Task: estimate the DFT (r2SCAN) result for Cl at a vacancy of Al near Al on Zr's site in Zr-Al compound ZrAl (space group No. 63) (remark: not checked against measurements; may depend on the cell's size).
Answer: formation energy relative to that of off-center Cl on Zr's site -0.88 eV